silicon nitride wet-etch step in which water, aided by H₃PO₄, cleaves the Si-N bond of the model cluster Si(NHSiH₃)(OH)₂-NHSiH₃ in aqueous solution, plus 3 explicit H2O, etchant conc. 1 M, proceeding associatively by ωB97M-V/SMD//B3LYP-D4 (remark: this method missed its lab check; the change with temperature is unreliable; ωB97M-V's Si-N barriers are far below those from measured etch rates) => activation free energy at 80 °C (largest rise from the reactants or any earlier minimum, on or off the pathway) 63.1 kJ mol⁻¹, lg(k/s⁻¹) per bond from Eyring theory at 80 °C and c(etchant) = 1 mol/L 3.5, activation free energy at 160 °C (largest rise from the reactants or any earlier minimum, on or off the pathway) 81.1 kJ mol⁻¹, lg(k/s⁻¹) per bond from Eyring theory at 160 °C and c(etchant) = 1 mol/L 3.2
Si(100)-(2×1), with one OH and one H on each dimer, and every OH on the same side of the row, surface O atom (bonded to H and Si, and to B of the adsorbate; donating an H bond to O; 0.1 Å below the adsorbate-free surface's top heavy atom) beside intact adsorbed BCl3, coverage 0.85 per nm² by HSE06 ΔSCF on r2SCAN+rVV10 geometries (remark: its lab check passed, but had no case like this; at best metastable, as a reacted form is lower) => binding energy Eb of the oxygen 1s level with respect to the vacuum level of the surface without adsorbates (calibrated to one measured line) 538.19 eV
amorphous phase of In-Ga-Zn-O with 2:1:2 cation stoichiometry, O vacancy (charge +1; the missing O was bonded to 2 Ga and 1 Zn; nearest metals Ga at 1.6 Å, Zn at 2.2 Å, Ga at 2.7 Å, Zn at 2.9 Å and Ga at 3.4 Å) by DFT (r2SCAN) (remark: not checked against measurements; a learned potential made the glass; this form is never the stable one in HSE06) => standard deviation of the complete electron paramagnetic resonance line shape from hyperfine coupling to indium, gallium and hydrogen nuclei 93.0 mT, standard deviation of the complete electron paramagnetic resonance line shape from hyperfine coupling to all indium, gallium and hydrogen nuclei but the single largest contributor 7.1 mT, spin participation number divided by the number of atoms in the cell (N ≈ 160) 0.037
SiF2 adsorbed on bare Ge(100), with buckled dimers (p(2×2)), coverage 0.78 per nm², intact by r2SCAN+rVV10 => energy cost of deforming the surface to its adsorbed geometry 0.85 eV, adsorbate strain energy (distortion/interaction analysis) 0.02 eV, interaction energy between the distorted adsorbate and distorted surface -2.90 eV, nonlocal correlation contribution to the adsorption energy (dispersion) -0.18 eV, zero-point energy change upon adsorption (ΔZPE) 0.06 eV, top harmonic vibrational wavenumber of the adsorbate 899 cm-1